Computed values

the gas-phase dissociative ionization e⁻ + Ta(NtBu)(NMe2)2 → Ta(NtBu)(NMe2) + NMe2⁺ + 2 e⁻ was studied in ωB97M-V//ωB97X-D3(BJ) (remark: not checked against measurements; a ground state's spin is unsure; the ion is taken intact, though it has a lower isomer), where its 0 K thermochemical limit for the reaction equals 12.75 eV. Within r2SCAN+rVV10, a free-standing (-111) film of 5 cation layers cut from monoclinic (P21/c) HfO2 (at -1.5% biaxial strain, bare) (remark: not checked against measurements) is found to have a layer-resolved ECoN averaged over both slab faces, cation layer 1 from the surface of 5.9, a layer-resolved ECoN averaged over both slab faces, cation layer 2 from the surface of 6.8 and a layer-resolved ECoN averaged over both slab faces, cation layer 3 from the surface of 6.8. Within LAK on r2SCAN geometries, 4H-SiC (P63mc) with Ga on 2.08% of the Si sites (1.0×10²¹ cm⁻³) (periodic array of neutral dopants, site beside 4 C (hexagonal), at the undoped r2SCAN lattice, site symmetry 3m, no spin-orbit coupling) (remark: the same calculation in HSE06 missed its lab check; another form is close in energy, and other methods may prefer it) is found to have a calculated doping-induced band gap change between the host-like band edges of -0.022 eV. Within CCSD(T)//ωB97X-D3(BJ), the reaction CoF(NH$_2$)(g) → Co(NH$_2$)(g) + F(g) (remark: not checked against measurements) is found to have a BDE at 0 K of 5.57 eV. the first intermediate in the aqueous cleavage of the Si-Ge bond of Si(SiH3)2(OH)-GeH3 (a cluster model of SiGe) by HF2⁻ (3 further explicit waters, etchant at 1 mol/L, associative path; at this point: adduct) was studied in ωB97M-V/SMD//B3LYP-D4, where its Si(central)–Ge(leaving) Wiberg index equals 0.94, its IAO-derived charge of the silicon center equals 0.63 e, its IAO charge on the leaving Ge equals 0.19 e and its Wiberg bond order (WBO) of the new silicon–fluorine bond equals 0.37. C on O's site in alpha-Al2O3 (R-3c) (charge +3, spin 1/2, about C1 symmetry, nucleus: O with 1 C at 1.41 Å and 3 Al at 1.89 to 2.19 Å, 1.41 Å from the atom with the most spin) was studied in PBEsol on HSE06 geometries, where its Fermi contact hyperfine coupling a$_{iso}$ of ¹⁷O equals -3.17 MHz, its b(¹⁷O) in A∥ = a + 2b equals -14.8 MHz, its ¹⁷O C$_Q$ equals -7.35 MHz and its spin-up minus spin-down electron count in the atom's Voronoi cell equals 0.083 electrons. The In–vacancy pair ($\mathrm{In_{Si}}$–$\mathrm{V_{Si}}$) in Si (charge -1, spin 1, about D3d symmetry, nucleus: Si with 3 Si at 2.35 to 2.39 Å and 1 In at 2.83 Å, with the most spin, mean of 6 alike) was studied in r2SCAN on HSE06 geometries, where its spin-up minus spin-down electron count in the atom's Voronoi cell equals 0.191 electrons. Within r2SCAN ΔSCF on r2SCAN+rVV10 geometries, an N atom (in C16H41N4Nb; bonded to 2 C and Nb) of reacted Nb(NtBu)(NEt2)3 (turned into C16H41N4Nb (with H2 from the slab, on O)) on α-cristobalite SiO2(101) with 4.9 single silanols per nm² (coverage 0.61 per nm²) (remark: not checked against measurements; other products may be lower) is found to have a core-level N 1s binding-energy shift (relative to N bonded to 2 C and Nb in gaseous Nb(NtBu)(NEt2)3) of 1.26 eV, an initial-state part of the N 1s shift (relative to N bonded to 2 C and Nb in gaseous Nb(NtBu)(NEt2)3) of 1.88 eV and a final-state (screening) part of the N 1s shift (relative to N bonded to 2 C and Nb in gaseous Nb(NtBu)(NEt2)3) of -0.62 eV.